amorphous InGaZnO4 with a low mass density of 4.75 g cm⁻³, O atom (bonded to 2 In and 1 Ga; 2.63 Å from the defect) at an O vacancy (charge +2; the missing O was bonded to 2 In and 1 Ga; nearest metals Ga at 1.7 Å, In at 2.5 Å, In at 2.7 Å, Zn at 3.1 Å and In at 3.4 Å) | HSE06 on r2SCAN geometries (remark: such values missed their lab check; a learned potential made the glass) | quadrupole coupling C_Q of ¹⁷O 5.54 MHz